amorphous TiSi2O6 network, reaction Si-O + H2O → Si-OH + H-O of one molecule with one Si-O bond, at one 1.64 Å bond selected for low product energy, attacked Si coordinated by 4 O, leaving O by 1 Si and 1 Ti, Si–O–Ti angle 140°; r²SCAN+rVV10 (remark: this method missed its lab check on reaction energies; a learned potential made the glass; the search is unsure in glasses with a metal); reaction energy (from the free gas and the empty glass, negative if favourable) -1.13 eV
amorphous In-Ga oxide (In:Ga = 1:2), O atom (bonded to 1 In and 2 Ga; 2.75 Å from the defect) at an O vacancy holding one H (charge -1; as H on metal; the missing O was bonded to 1 In and 2 Ga; nearest metals Ga at 1.5 Å, In at 1.6 Å, Ga at 2.3 Å, Ga at 3.3 Å and In at 3.4 Å); r²SCAN (remark: not checked against measurements; a learned potential made the glass; metals trap two of the electrons, and in HSE06 such forms are almost never as stable as charge +1; without the cell's charged background, about 0.2 eV higher per unit of positive charge; with the core hole its sign may differ); initial-state O 1s binding-energy shift (relative to its element's mean in the defect-free film) -0.25 eV; initial-state O 1s binding-energy shift (relative to the same atom without the defect) -0.17 eV
rhombohedral yttrium oxyfluoride in R-3m, Nb-on-Y substitution; DD-RSH-CAM (remark: a further charge may be stable; the carriers may be the host's own; a charge may not be stable); lowest stable charge -4 e
a single Zn adatom at an A step (with a square microfacet) of Ru(0001); GGA-PBEsol (remark: the same calculation in r2SCAN+rVV10 missed its lab check on metal adatoms); adsorption energy at the step's foot, from the free atom (negative if bound) -2.765 eV
the reaction SiCl4* → SiCl3* + Cl* on Ni/Si-terminated NiSi(111) precovered with 1.9 (Cp) per nm², 1.54 nm² cell; harmonic transition-state theory on RPBE//rev-vdW-DF2 (remark: the saddle is mainly another motion than the bond's breaking; may be too fast, as any rise to the separated fragments isn't counted); log10 of the reaction probability per collision from the gas (300 °C, if the layer doesn't block it) -12.9
HfO2 + 9.38 at.% Ga + 9.38 at.% P (cation basis), orthorhombic Pbca, antipolar, fully relaxed, single Hf26Ga3P3O64 SQS; r²SCAN+rVV10; effective coordination number of O 2.8; mean bond length of O 2.000 Å
alpha-aluminum oxide in R-3c, Si-on-Al substitution adjacent to a Zr-on-Al substitution, charge +1, spin 1/2, about C1 symmetry, nucleus: Zr with 6 O at 1.99 to 2.19 Å, part of the defect and with the most spin; DD-PBE0 on HSE06 geometries (remark: this charge is never the stable one); net spin on the atom (in its Voronoi cell) 0.693 electrons
silicon vacancy near the interface of ZrO2/SiO2 on the (001) surface of Si, d = 7.2 Å into Si, interface 1, upper Si (001)/SiO2, 4 Si neighbours bonded to the site, EF = VBM(Si), referenced to Si; r²SCAN (remark: one site in one model; a nearby site is lower; a lower state of another sort isn't counted; not checked against measurements); formation energy (charge +2) 4.15 eV; formation energy (charge +1) 3.87 eV; formation energy (charge 0) 3.96 eV
HZO in Cmmm, Mn-on-Zr substitution; HSE (remark: less sure for a partly filled d or f shell; the host's gap may be too narrow; this method missed its lab check); transition level above valence band (0/-1) 1.88 eV; transition level below conduction band (0/-1) 3.48 eV; transition level above valence band (-1/-2) 2.70 eV; transition level below conduction band (-1/-2) 2.66 eV
(101) surface of α-cristobalite SiO2 with 4.9 Q³ silanols per nm², reaction O-H* + SiMe3(NHSiMe3) + MeNH2 → O-SiMe3* + SiMe3(NH2) + MeNH2 (first ligand exchange), A_cell = 1.63 nm²; rev-vdW-DF2//r²SCAN+rVV10 (remark: r2SCAN+rVV10 missed its lab check on barriers; a higher saddle may lie on the way; a lower path may exist; the saddle covers only a later part of the step); activation barrier (from the adsorbed state) 0.86 eV; transition-state energy (relative to the separated reactants) -0.86 eV; overall barrier (largest rise from any state to a later one, desorption included) 1.05 eV
amorphous In-Ga-Zn oxide (In:Ga:Zn = 1:3:2), In atom (bonded to 6 O; 2.72 Å from the defect) at an O vacancy (charge +2; the missing O was bonded to 1 In, 2 Ga and 1 Zn; nearest metals In at 2.0 Å, Ga at 2.3 Å, Zn at 2.4 Å, Ga at 2.4 Å and In at 2.7 Å); HSE06 on r²SCAN geometries (remark: such values missed their lab check, which had only other elements; a learned potential made the glass; includes a lasting rearrangement of the glass); quadrupole coupling C_Q of ¹¹⁵In 307 MHz
Rh(acac)3 adsorbed on Rh(211) precovered with 5.6 CO per nm², 1.78 nm² cell, acac: acetylacetonate; rev-vdW-DF2 (remark: this method missed its lab check on clean surfaces); adsorption energy (negative if bound) -2.45 eV; change in adsorption energy from the clean surface (positive if weaker) 0.37 eV
aluminum nitride, Mo-on-Al substitution, charge 0, spin 1/2, about Cs symmetry, nucleus: Al with 4 N at 1.87 to 1.91 Å, 3.3 Å from the atom with the most spin, mean of 2 alike; HSE (remark: the ground state is unsure; the sign means little, as η is near 1); quadrupole coupling eQVzz/h of ²⁷Al -3.13 MHz; field-gradient asymmetry η 0.92
In-Ga-Zn oxide (amorphous, 3:2:1 metal atomic ratio), O atom (bonded to 2 In and 1 Ga; 2.69 Å from the defect) at an O vacancy holding one H (charge +1; as H on metal; the missing O was bonded to 3 In; nearest metals In at 2.0 Å, In at 2.5 Å, In at 3.2 Å, In at 3.3 Å and Ga at 3.5 Å); r²SCAN (remark: not checked against measurements; a learned potential made the glass; without the cell's charged background, about 0.2 eV higher per unit of positive charge; with the core hole its sign may differ); initial-state O 1s binding-energy shift (relative to its element's mean in the defect-free film) 0.32 eV; initial-state O 1s binding-energy shift (relative to the same atom without the defect) 0.34 eV
hexagonal silicon carbide in P63mc, Fe dopant on the Si sublattice at the C core of the 90° Shockley partial on the basal plane, 4H polytype, Burgers vector 1/3⟨1-100⟩, line along ⟨11-20⟩, glide plane (0001), core structure: glide set, with the double-period reconstruction, one defect per 12.3 Å of line; dielectric-dependent r²SCAN hybrid on r²SCAN geometries (remark: the same calculation in r2SCAN missed its lab check in Si); binding energy to the dislocation (positive if they attract, Fermi level at mid-gap, charge 0 at the core and -1 in the bulk) 0.65 eV
gaseous VI4, name: vanadium tetraiodide; binary-encounter-Bethe (BEB) theory on G0W0 levels//ωB97X-D3(BJ) (remark: not checked against measurements); total electron-impact ionization cross section at 70 eV 25.1 Å²; total electron-impact ionization cross section at 100 eV 23.2 Å²; total electron-impact ionization cross section at 200 eV 17.1 Å²; total electron-impact ionization cross section at 500 eV 9.52 Å²; total electron-impact ionization cross section at 1000 eV 5.65 Å²